{"compound": "Ga3AlAs4", "space_group": "No. 25", "system": "+2% equibiaxial strain in (100)", "method": "PET-OMAD-S (machine-learned potential)", "wavenumber of the lowest-lying optical phonon at the Brillouin zone centre (negative if imaginary) [cm⁻¹]": 68.34}
{"compound": "ZrVS4", "space_group": "No. 187", "method": "PBE+D3(BJ)", "average volume per atom [A^3/atom]": 19.0}
{"compound": "2H-silicon carbide", "space_group": "No. 186", "system": "initial structure: wurtzite", "method": "LDA", "remark": "doubtful: it includes the strain energy of another functional's geometry", "E − E(P3m1) [meV/atom]": 4.65}
{"compound": "Tl2HgBiF6", "space_group": "No. 225", "method": "PET-MAD-S 1.6 (machine-learned potential)", "average volume per atom [A^3/atom]": 21.0}